{"compound": "perovskite-phase SrTiO3 with Ba occupying 4 of the Sr sites in 8 formula units", "system": "one quasi-random cell, (001) film clamped to the lattice of SrMoO3, space group Cc, pseudocubic axes a ≤ b", "method": "DFT-LDA", "remark": "not checked against measurements; for one orientation of the dopants; the cell is polar, so this may be a frozen ferroelectric's response; omits the quantum motion that keeps real SrTiO3 non-polar; includes local shifts around the defects", "polarization P from ionic displacements and formal charges [μC/cm2]": 14.9}
{"compound": "perovskite-phase SrTiO3 with Hf occupying 1 of the Ti sites in 4 formula units", "system": "coherently strained (110) film, biaxial ε_∥ = -2%, P1 symmetry, referred to pseudocubic axes with b ≥ a", "method": "DFT-LDA", "remark": "not checked against measurements; for one orientation of the dopants; the cell is polar, so this may be a frozen ferroelectric's response; omits the quantum motion that keeps real SrTiO3 non-polar; includes local shifts around the defects", "polarization P from ionic displacements and formal charges [μC/cm2]": 6.0}
{"compound": "Ruddlesden-Popper Sr5Ti4O13", "system": "(001) film at +0.5% biaxial strain, space group Cc, the ideal Ruddlesden-Popper cell's axes a ≤ b", "method": "DFT (PBEsol)", "remark": "not checked against measurements; functionals disagree on whether it's polar; the cell is polar, so this may be a frozen ferroelectric's response", "polarization P from ionic displacements and formal charges [μC/cm2]": 7.4}
{"compound": "anatase TiO2:Ba,Ta (1 Ba and 2 Ta at Ti sites, 16-formula-unit cell)", "system": "stress-free P1 structure, lowest-energy arrangement identified, parent anatase axes, a ≤ b", "method": "DFT (PBEsol)", "remark": "not checked against measurements; the cell is polar, so this may be a frozen ferroelectric's response; includes local shifts around the defects", "polarization P from ionic displacements and formal charges [μC/cm2]": 4.2}
{"compound": "Ruddlesden-Popper Sr4Ti3O10 with 2 La_Sr + 2 Al_Ti in a supercell of 2 formula units", "system": "lowest arrangement found, stress-free, space group P1, the ideal Ruddlesden-Popper cell's axes a ≤ b", "method": "DFT-LDA", "remark": "not checked against measurements; functionals disagree on whether it's polar; the cell is polar, so this may be a frozen ferroelectric's response; its symmetry isn't settled; includes local shifts around the defects", "polarization P from ionic displacements and formal charges [μC/cm2]": 1.3}
{"compound": "SrTiO3 (perovskite, 8 f.u. cell, 1 Al in place of Ti, 1 F in place of O)", "system": "lowest-energy config. found, stress = 0, SG P1, pseudocubic a ≤ b ≤ c", "method": "r2SCAN+rVV10", "remark": "not checked against measurements; the cell is polar, so this may be a frozen ferroelectric's response; its symmetry isn't settled; omits the quantum motion that keeps real SrTiO3 non-polar; includes local shifts around the defects", "polarization P from ionic displacements and formal charges [μC/cm2]": 8.4}
{"compound": "perovskite-phase CaTiO3 with Zr occupying 5 of the Ti sites in 8 formula units", "system": "one quasirandom arrangement, vanishing stress tensor, sp. gr. P1, pseudocubic directions labeled so that a ≤ b ≤ c", "method": "DFT (PBEsol)", "remark": "not checked against measurements; the cell is polar, so this may be a frozen ferroelectric's response; includes local shifts around the defects", "polarization P from ionic displacements and formal charges [μC/cm2]": 6.2}
{"compound": "perovskite SrTiO3 with 4 Ca for Sr in 8 formula units", "system": "one quasi-random cell, (001) film clamped to the lattice of SrVO3, space group Pm, pseudocubic axes a ≤ b", "method": "DFT (PBEsol)", "remark": "not checked against measurements; the perovskite cell's tilts and polarity may come from its cation order; for one orientation of the dopants; the cell is polar, so this may be a frozen ferroelectric's response; omits the quantum motion that keeps real SrTiO3 non-polar; includes local shifts around the defects", "polarization P from ionic displacements and formal charges [μC/cm2]": 20.8}
{"compound": "perovskite-phase BaTiO3 with Mg occupying 1 of the Ba sites in 8 formula units", "system": "relaxed to zero stress, P4mm symmetry, referred to the pseudocubic cell with a ≤ b ≤ c", "method": "r2SCAN+rVV10", "remark": "not checked against measurements; the cell is polar, so this may be a frozen ferroelectric's response; includes local shifts around the defects", "polarization P from ionic displacements and formal charges [μC/cm2]": 37.8}
{"compound": "perovskite CaTiO3 with 2 interstitial H and 1 Ca vacancy in 8 formula units", "system": "lowest arrangement found, stress-free, space group P1, pseudocubic axes a ≤ b ≤ c", "method": "r2SCAN+rVV10", "remark": "not checked against measurements; the cell is polar, so this may be a frozen ferroelectric's response; includes local shifts around the defects", "polarization P from ionic displacements and formal charges [μC/cm2]": 16.9}
{"compound": "perovskite SrTiO3 with 1 Ba for Sr in 4 formula units", "system": "stress-free, space group Pmm2, pseudocubic axes a ≤ b ≤ c", "method": "DFT-LDA", "remark": "not checked against measurements; a lower form of the perovskite cell exists; the cell is polar, so this may be a frozen ferroelectric's response; its symmetry isn't settled; omits the quantum motion that keeps real SrTiO3 non-polar; includes local shifts around the defects", "polarization P from ionic displacements and formal charges [μC/cm2]": 9.1}
{"compound": "rutile TiO2", "system": "(111) film at -3% biaxial strain, space group Cm, the ideal rutile cell's axes a ≤ b", "method": "r2SCAN+rVV10", "remark": "not checked against measurements; functionals disagree on how polar it is; the cell is polar, so this may be a frozen ferroelectric's response; undoped rutile TiO2 comes out much too soft", "polarization P from ionic displacements and formal charges [μC/cm2]": 6.8}
{"compound": "rutile TiO2 with 1 Dy for Ti and 1 interstitial H in 8 formula units", "system": "lowest arrangement found, stress-free, space group P1, the ideal rutile cell's axes a ≤ b", "method": "DFT (PBEsol)", "remark": "not checked against measurements; the cell is polar, so this may be a frozen ferroelectric's response; undoped rutile TiO2 comes out much too soft; includes local shifts around the defects", "polarization P from ionic displacements and formal charges [μC/cm2]": 17.6}
{"compound": "perovskite SrTiO3 with 2 interstitial H and 1 Sr vacancy in 4 formula units", "system": "lowest arrangement found, stress-free, space group Cm, pseudocubic axes a ≤ b ≤ c", "method": "DFT-LDA", "remark": "not checked against measurements; the cell is polar, so this may be a frozen ferroelectric's response; omits the quantum motion that keeps real SrTiO3 non-polar; includes local shifts around the defects", "polarization P from ionic displacements and formal charges [μC/cm2]": 19.1}
{"compound": "rutile TiO2 with 2 Al for Ti and 1 O vacancy in 16 formula units", "system": "lowest arrangement found, (110) film at 0% biaxial strain, space group Fmm2, the ideal rutile cell's axes a ≤ b", "method": "r2SCAN+rVV10", "remark": "not checked against measurements; functionals disagree on whether it's polar; for one orientation of the dopants; the cell is polar, so this may be a frozen ferroelectric's response; undoped rutile TiO2 comes out much too soft; includes local shifts around the defects", "polarization P from ionic displacements and formal charges [μC/cm2]": 7.6}
{"compound": "rutile cell of 12 TiO2 formula units with 2 Ti replaced with In and 1 O atom removed", "system": "lowest-energy config. found, stress = 0, SG Pm, ideal rutile axes a ≤ b", "method": "r2SCAN+rVV10", "remark": "not checked against measurements; the rutile cell can't hold a distortion that may lower it; the cell is polar, so this may be a frozen ferroelectric's response; undoped rutile TiO2 comes out much too soft; includes local shifts around the defects", "polarization P from ionic displacements and formal charges [μC/cm2]": 8.1}
{"compound": "SrTiO3 (perovskite, 8 f.u. cell, 4 La in place of Sr, 4 Ga in place of Ti)", "system": "one quasirandom arrangement, vanishing stress tensor, sp. gr. P1, pseudocubic directions labeled so that a ≤ b ≤ c", "method": "r2SCAN+rVV10", "remark": "not checked against measurements; the cell is polar, so this may be a frozen ferroelectric's response; omits the quantum motion that keeps real SrTiO3 non-polar; includes local shifts around the defects", "polarization P from ionic displacements and formal charges [μC/cm2]": 1.8}
{"compound": "perovskite SrTiO3", "system": "(001) film at -2% biaxial strain, space group I4cm, pseudocubic axes a ≤ b", "method": "r2SCAN+rVV10", "remark": "not checked against measurements; the cell is polar, so this may be a frozen ferroelectric's response; omits the quantum motion that keeps real SrTiO3 non-polar", "polarization P from ionic displacements and formal charges [μC/cm2]": 15.7}
{"compound": "perovskite-phase BaTiO3 with Si occupying 1 of the Ti sites in 8 formula units", "system": "stress-free, space group Cm, pseudocubic axes a ≤ b ≤ c", "method": "r2SCAN+rVV10", "remark": "not checked against measurements; functionals give different space groups; the cell is polar, so this may be a frozen ferroelectric's response; includes local shifts around the defects", "polarization P from ionic displacements and formal charges [μC/cm2]": 27.4}
{"compound": "rutile cell of 8 TiO2 formula units in which 2 In and 1 Mo occupy Ti sites", "system": "Imm2 symmetry, lowest in energy of the configurations tested, relaxed at zero stress, axes as in ideal rutile (a ≤ b)", "method": "DFT (PBEsol)", "remark": "not checked against measurements; the cell is polar, so this may be a frozen ferroelectric's response; undoped rutile TiO2 comes out much too soft; includes local shifts around the defects", "polarization P from ionic displacements and formal charges [μC/cm2]": 16.8}
{"compound": "TiO2 (rutile phase, 8-f.u. supercell, 6 Ti replaced with Hf)", "system": "SQS, no configurational averaging, zero stress, space group: Cm, axes: ideal rutile cell, a ≤ b", "method": "DFT (PBEsol)", "remark": "not checked against measurements; the cell is polar, so this may be a frozen ferroelectric's response; undoped rutile TiO2 comes out much too soft; includes local shifts around the defects", "polarization P from ionic displacements and formal charges [μC/cm2]": 7.7}
{"compound": "SrTiO3 in its perovskite form", "system": "(111) film clamped to the lattice of BaSnO3, space group Cc, pseudocubic axes a ≤ b ≤ c", "method": "r2SCAN+rVV10", "remark": "not checked against measurements; the cell is polar, so this may be a frozen ferroelectric's response; omits the quantum motion that keeps real SrTiO3 non-polar", "polarization P from ionic displacements and formal charges [μC/cm2]": 38.2}
{"compound": "rutile cell of 8 TiO2 formula units with 2 Ti replaced with Ga and 1 O atom removed", "system": "epitaxial (110) film at a biaxial strain of -2%, most stable of the arrangements tested, Cm phase, in the ideal rutile frame with a ≤ b", "method": "DFT-LDA", "remark": "not checked against measurements; for one orientation of the dopants; the cell is polar, so this may be a frozen ferroelectric's response; undoped rutile TiO2 comes out much too soft; includes local shifts around the defects", "polarization P from ionic displacements and formal charges [μC/cm2]": 15.1}
{"compound": "Ti-site co-substituted SrTiO3 perovskite (1 Zn + 2 Nb, 8-f.u. cell)", "system": "lowest-energy config. found, stress = 0, SG P4, pseudocubic a ≤ b ≤ c", "method": "DFT-LDA", "remark": "not checked against measurements; functionals give different space groups; the cell is polar, so this may be a frozen ferroelectric's response; omits the quantum motion that keeps real SrTiO3 non-polar; includes local shifts around the defects", "polarization P from ionic displacements and formal charges [μC/cm2]": 4.4}